At the CCSD(T)//ωB97X-D3(BJ) level, the gas-phase EI fragmentation pathway CoOBr + e⁻ → CoO + Br⁺ + 2e⁻ (remark: not checked against measurements) shows a thermodynamic energy threshold E_thr at 0 K of 15.11 eV. According to ωB97M-V/SMD//B3LYP-D4, the aqueous cleavage of the Si-H bond of SiH(SiH3)2-H (a cluster model of silicon) by OH⁻ with N(CH3)4⁺ (associative mechanism, 3 additional explicit waters, preformed etchant complex at 1 mol/L) (remark: this method missed its lab check; no saddle was found, so a constrained structure stands in for it) has a Gibbs free energy of TS2 (Si–H bond cleavage) relative to the separated reactants at 25 °C of 63.2 kJ/mol.